the decomposition of surface-bound CH₂C(CH₂)O to surface-bound CH₂C(CH)O and hydrogen adatom on Ru(101̄5) was studied in harmonic transition-state theory on r2SCAN+rVV10//rev-vdW-DF2 (remark: the same calculation in rev-vdW-DF2 missed its lab check on barriers), where its log10 of the forward rate coefficient in s⁻¹ at 200 °C equals 8.5, its log10 of the forward rate coefficient in s⁻¹ at 300 °C equals 9.3, its log10 of the forward rate coefficient in s⁻¹ at 400 °C equals 9.8 and its log10 of the reverse rate constant in s⁻¹ at 300 °C, per site at unit coverages equals 5.2.

Within harmonic transition-state theory on r2SCAN+rVV10//rev-vdW-DF2, the reaction CH3CCH* → CH3CC* + H* on Al/Ni-terminated NiAl(110) precovered with 12.8 Al per nm² (0.94 nm² cell) (remark: the same calculation in rev-vdW-DF2 missed its lab check on clean surfaces' barriers) is found to have a log10 of the forward rate coefficient in s⁻¹ at 200 °C of -8.4, a log10 of the forward rate coefficient in s⁻¹ at 300 °C of -4.7, a log10 of the forward rate coefficient in s⁻¹ at 400 °C of -2.1, a log10 of the reverse rate constant in s⁻¹ at 300 °C, per site at unit coverages of 2.9 and a log10 of the reactive sticking coefficient at 300 °C of -3.9.

MoO(N(CH₃)₂)* → Mo(N(CH₃)₂)* + O* on Mo(321) was studied in harmonic transition-state theory on RPBE//rev-vdW-DF2, where its log10 of the forward rate coefficient in s⁻¹ at 200 °C equals 7.5, its log10 of the forward rate coefficient in s⁻¹ at 300 °C equals 8.5, its log10 of the forward rate coefficient in s⁻¹ at 400 °C equals 9.2 and its log10 of the reverse rate constant in s⁻¹ at 300 °C, per site at unit coverages equals 7.0.

Within harmonic transition-state theory on optB88-vdW//rev-vdW-DF2, loss of one H atom from adsorbed SiHCl to the surface, forming SiCl* and H*, on Si-terminated TiSi₂ (C54) (111) (remark: the same calculation in rev-vdW-DF2 missed its lab check on barriers) is found to have a log10 of the forward rate coefficient in s⁻¹ at 200 °C of 6.7, a log10 of the forward rate coefficient in s⁻¹ at 300 °C of 7.7, a log10 of the forward rate coefficient in s⁻¹ at 400 °C of 8.5 and a log10 of the reverse rate constant in s⁻¹ at 300 °C, per site at unit coverages of 9.3.

CH₃N* -> CH₂N* + H* on PtSi(011) with Si termination, in the b < a < c setting was studied in harmonic transition-state theory on rev-vdW-DF2 (remark: this method missed its lab check on barriers; the surface itself rearranges), where its log10 of the forward rate coefficient in s⁻¹ at 200 °C equals 8.6, its log10 of the forward rate coefficient in s⁻¹ at 300 °C equals 9.4 and its log10 of the forward rate coefficient in s⁻¹ at 400 °C equals 9.9.

Within harmonic transition-state theory on rev-vdW-DF2, the reaction CHCHCHCHCHC* → CHCHCHC* + C2H2* on Al-terminated γ-TiAl(110) (remark: this method missed its lab check on barriers) is found to have a log10 of the forward rate coefficient in s⁻¹ at 200 °C of 3.7, a log10 of the forward rate coefficient in s⁻¹ at 300 °C of 5.5, a log10 of the forward rate coefficient in s⁻¹ at 400 °C of 6.7 and a log10 of the reverse rate constant in s⁻¹ at 300 °C, per site at unit coverages of -1.2.

Within harmonic transition-state theory on optB88-vdW//rev-vdW-DF2, the reaction CuH* + H* → Cu* + H₂* on Cu(111) (remark: the same calculation in rev-vdW-DF2 missed its lab check on barriers) is found to have a log10(kf/s⁻¹) at 200 °C, per site at unit coverages of 6.3, a log10(kf/s⁻¹) at 300 °C, per site at unit coverages of 7.6, a log10(kf/s⁻¹) at 400 °C, per site at unit coverages of 8.5 and a log10 of the reverse rate constant in s⁻¹ at 300 °C, per site at unit coverages of 4.3.

Within harmonic transition-state theory on r2SCAN+rVV10//rev-vdW-DF2, bond scission in adsorbed AlH(N(CH₃)₂) giving the adsorbates Al(N(CH₃)₂) and H on Al₃Sc(111) with mixed Al/Sc termination (remark: the same calculation in rev-vdW-DF2 missed its lab check on barriers) is found to have a log10 of the forward rate coefficient in s⁻¹ at 200 °C of 9.2, a log10 of the forward rate coefficient in s⁻¹ at 300 °C of 10.1, a log10 of the forward rate coefficient in s⁻¹ at 400 °C of 10.8 and a log10 of the reverse rate constant in s⁻¹ at 300 °C, per site at unit coverages of 8.5.

Within harmonic transition-state theory on RPBE//rev-vdW-DF2, the elementary step Ti(HBr)(NH)Br₃* → Ti(NH)Br₃* + HBr* on TiN(100) with mixed N/Ti termination (remark: freeing the products takes more than this barrier; a reactant or product has no intact minimum) is found to have a log10 of the forward rate coefficient in s⁻¹ at 200 °C of 12.7, a log10 of the forward rate coefficient in s⁻¹ at 300 °C of 12.6 and a log10 of the forward rate coefficient in s⁻¹ at 400 °C of 12.5.

Within harmonic transition-state theory on rev-vdW-DF2, the reaction CH₃C(O)CHCHCHC* + O* → CH₂C(O)CHCHCHC* + OH* on the Rh(211) surface (remark: this method missed its lab check on barriers; the barrier may be too low, as DFT didn't follow the whole path) is found to have a log10(kf/s⁻¹) at 200 °C, per site at unit coverages of 0.1, a log10(kf/s⁻¹) at 300 °C, per site at unit coverages of 2.2, a log10(kf/s⁻¹) at 400 °C, per site at unit coverages of 3.7 and a log10 of the reverse rate constant in s⁻¹ at 300 °C, per site at unit coverages of 1.7.

the reaction cyclo[CH(SiCl2)CHCHCHCH]* → (Cp)* + SiCl2* on Si-terminated IrSi(011) (axes b < a < c) was studied in harmonic transition-state theory on r2SCAN+rVV10//rev-vdW-DF2 (remark: the same calculation in rev-vdW-DF2 missed its lab check on barriers), where its log10 of the forward rate coefficient in s⁻¹ at 200 °C equals 0.7, its log10 of the forward rate coefficient in s⁻¹ at 300 °C equals 3.0, its log10 of the forward rate coefficient in s⁻¹ at 400 °C equals 4.7 and its log10 of the reverse rate constant in s⁻¹ at 300 °C, per site at unit coverages equals 5.3.

Within harmonic transition-state theory on optB88-vdW//rev-vdW-DF2, splitting of chemisorbed C₂H₂ into adsorbed CHC and a hydrogen adatom on Al-terminated Al₃Ti(110) (remark: the same calculation in rev-vdW-DF2 missed its lab check on barriers) is found to have a log10 of the forward rate coefficient in s⁻¹ at 200 °C of 4.0, a log10 of the forward rate coefficient in s⁻¹ at 300 °C of 5.7, a log10 of the forward rate coefficient in s⁻¹ at 400 °C of 6.9, a log10 of the reverse rate constant in s⁻¹ at 300 °C, per site at unit coverages of 9.3 and a log10 of the reactive sticking coefficient at 300 °C of 0.0.

Within harmonic transition-state theory on RPBE//rev-vdW-DF2, the reaction SiHI2* → SiHI* + I* on Si-terminated tetragonal MoSi2(112) is found to have a log10 of the forward rate coefficient in s⁻¹ at 200 °C of 10.5, a log10 of the forward rate coefficient in s⁻¹ at 300 °C of 10.8, a log10 of the forward rate coefficient in s⁻¹ at 400 °C of 11.0 and a log10 of the reverse rate constant in s⁻¹ at 300 °C, per site at unit coverages of 6.9.

Within harmonic transition-state theory on optB88-vdW//rev-vdW-DF2, splitting of chemisorbed CH₃CH(CH₃)NH into adsorbed CH₃CH(CH₃)N and a hydrogen adatom on Si-terminated NiSi₂(111) (remark: the same calculation in rev-vdW-DF2 missed its lab check on barriers) is found to have a log10 of the forward rate coefficient in s⁻¹ at 200 °C of -3.9, a log10 of the forward rate coefficient in s⁻¹ at 300 °C of -1.1, a log10 of the forward rate coefficient in s⁻¹ at 400 °C of 0.9 and a log10 of the reverse rate constant in s⁻¹ at 300 °C, per site at unit coverages of 6.7.

Within harmonic transition-state theory on optB88-vdW//rev-vdW-DF2, the Si₂H₆* → SiH₃SiH₂* + H* step on ruthenium/silicon-terminated CsCl-type RuSi(110) (remark: the same calculation in rev-vdW-DF2 missed its lab check on barriers; an adsorbate has partly split; it probably has a faster way to split) is found to have a log10 of the forward rate coefficient in s⁻¹ at 200 °C of 9.1, a log10 of the forward rate coefficient in s⁻¹ at 300 °C of 10.0 and a log10 of the forward rate coefficient in s⁻¹ at 400 °C of 10.7.

Within harmonic transition-state theory on r2SCAN+rVV10//rev-vdW-DF2, the reaction COH* → OH* + C* on Ni(111) (remark: the same calculation in rev-vdW-DF2 missed its lab check on barriers) is found to have a log10 of the forward rate coefficient in s⁻¹ at 200 °C of -5.6, a log10 of the forward rate coefficient in s⁻¹ at 300 °C of -2.4, a log10 of the forward rate coefficient in s⁻¹ at 400 °C of -0.2 and a log10 of the reverse rate constant in s⁻¹ at 300 °C, per site at unit coverages of -1.8.

Within harmonic transition-state theory on rev-vdW-DF2, the reaction TaBr5* + AlCl2* → TaBr4* + AlBrCl2* on Al-terminated Al3Ta(110) (remark: this method missed its lab check on barriers; further bonds break past the saddle) is found to have a log10(kf/s⁻¹) at 200 °C, per site at unit coverages of 12.4, a log10(kf/s⁻¹) at 300 °C, per site at unit coverages of 12.4, a log10(kf/s⁻¹) at 400 °C, per site at unit coverages of 12.4 and a log10 of the reverse rate constant in s⁻¹ at 300 °C, per site at unit coverages of -1.1.

the reaction Ir(MeCp)(chd)* + O* → Ir(cyclo[CH2CHCHCHCHCH])(MeCp)* + OH* on Ir(211) (chd: 1,3-cyclohexadiene) was studied in harmonic transition-state theory on r2SCAN+rVV10//rev-vdW-DF2 (remark: the same calculation in rev-vdW-DF2 missed its lab check on barriers; a much lower path may exist), where its log10(kf/s⁻¹) at 200 °C, per site at unit coverages equals -5.8, its log10(kf/s⁻¹) at 300 °C, per site at unit coverages equals -2.6 and its log10(kf/s⁻¹) at 400 °C, per site at unit coverages equals -0.4.

Within harmonic transition-state theory on optB88-vdW//rev-vdW-DF2, the reaction Hf(NH₂)Cl₃* + H* → Hf(NH₂)Cl₂* + HCl* on the Hf/N-terminated HfN(100) surface (remark: the same calculation in rev-vdW-DF2 missed its lab check on barriers; the program warned about an electronic state; freeing the products takes more than this barrier; a much lower path may exist; probably too high; only an estimate, as no saddle converged; a reactant or product has no intact minimum) is found to have a log10(kf/s⁻¹) at 200 °C, per site at unit coverages of -19.1, a log10(kf/s⁻¹) at 300 °C, per site at unit coverages of -13.1 and a log10(kf/s⁻¹) at 400 °C, per site at unit coverages of -9.0.

the elementary step *Al(N(CH₃)₂)2Cl → *Al(N(CH₃)₂)Cl + *N(CH₃)₂ over the Al–Ir-terminated IrAl (110) facet was studied in harmonic transition-state theory on rev-vdW-DF2 (remark: this method missed its lab check on barriers), where its log10 of the forward rate coefficient in s⁻¹ at 200 °C equals 5.0, its log10 of the forward rate coefficient in s⁻¹ at 300 °C equals 6.5, its log10 of the forward rate coefficient in s⁻¹ at 400 °C equals 7.6, its log10 of the reverse rate constant in s⁻¹ at 300 °C, per site at unit coverages equals 6.4 and its log10 of the reactive sticking coefficient at 300 °C equals 0.0.

Within harmonic transition-state theory on r2SCAN+rVV10//rev-vdW-DF2, the reaction SiH3OC(CH3)(CHC(CH3)(O))* → SiH2OC(CH3)(CHC(CH3)(O))* + H* on Sc/Si-terminated ScSi(010) (axes c < a < b) (remark: the same calculation in rev-vdW-DF2 missed its lab check on barriers; the program warned about an electronic state; a lower, chelated state may have been missed; it probably has a faster way to split) is found to have a log10 of the forward rate coefficient in s⁻¹ at 200 °C of 8.6, a log10 of the forward rate coefficient in s⁻¹ at 300 °C of 9.4 and a log10 of the forward rate coefficient in s⁻¹ at 400 °C of 10.1.

the elementary step CH₂NC* → CH₂* + CN* over (Ni,Si)-terminated NiSi(010) indexed with b < a < c was studied in harmonic transition-state theory on rev-vdW-DF2 (remark: this method missed its lab check on barriers), where its log10 of the forward rate coefficient in s⁻¹ at 200 °C equals 2.7, its log10 of the forward rate coefficient in s⁻¹ at 300 °C equals 4.7, its log10 of the forward rate coefficient in s⁻¹ at 400 °C equals 6.1 and its log10 of the reverse rate constant in s⁻¹ at 300 °C, per site at unit coverages equals -0.3.

the reaction Al(N(CH3)2)2(acac)* → Al(N(CH3)2)(acac)* + N(CH3)2* on Al-terminated RuAl(100) (acac: acetylacetonate) was studied in harmonic transition-state theory on optB88-vdW//rev-vdW-DF2 (remark: the same calculation in rev-vdW-DF2 missed its lab check on barriers; the program warned about an electronic state), where its log10 of the forward rate coefficient in s⁻¹ at 200 °C equals 8.9, its log10 of the forward rate coefficient in s⁻¹ at 300 °C equals 9.5, its log10 of the forward rate coefficient in s⁻¹ at 400 °C equals 9.8, its log10 of the reverse rate constant in s⁻¹ at 300 °C, per site at unit coverages equals 10.2 and its log10 of the reactive sticking coefficient at 300 °C equals 0.0.

Within harmonic transition-state theory on optB88-vdW//rev-vdW-DF2, the cleavage of cyclo[CH(SiI)CHCHCHCH]* to C5H5* and SiI* over Si-terminated RhSi(011) (MnP-type cell with b < a < c) (remark: the same calculation in rev-vdW-DF2 missed its lab check on barriers; further bonds break past the saddle) is found to have a log10 of the forward rate coefficient in s⁻¹ at 200 °C of 6.1, a log10 of the forward rate coefficient in s⁻¹ at 300 °C of 7.4, a log10 of the forward rate coefficient in s⁻¹ at 400 °C of 8.3 and a log10 of the reverse rate constant in s⁻¹ at 300 °C, per site at unit coverages of 10.8.